Ta2Nb4As3Bi3 (Cm), -3% biaxial strain in the (100) plane; r2SCAN; longest Nb bond length in the first coordination shell 2.870 Å; strain component in the direction normal to (100) 3.477 %
NbW2Mo8 (C2/m), +2.4% biaxial strain in the (001) plane; r2SCAN; longest Nb bond length in the first coordination shell 2.827 Å; strain component in the direction normal to (001) -2.097 %
TiNbSi$_4$ (#22), -1.2% [010] uniaxial strain; r2SCAN; longest Nb bond length in the first coordination shell 2.788 Å; mean lateral strain ε$_{lat}$ 0.102 %
Ti4NbW3Cu4 (P-1), at 2.5 GPa; r2SCAN; longest Nb bond length in the first coordination shell 3.166 Å; relative volume change -1.340 %